First-principles data

Crystal, Symmetry, Case, Method, Result
dizirconium silicide (Zr₂Si), I4/mcm, -1.6% (001) biaxial strain, HSE06, "electronic density of states near the Fermi level (within about 0.2 eV) 0.384 states/eV per atom; elastic strain energy 8.659 meV per atom; average in-plane normal stress (+ tensile, − compressive) -4.703 GPa"
RuNi2Ag, R-3m, -, HSE06, E_f 0.35 eV/atom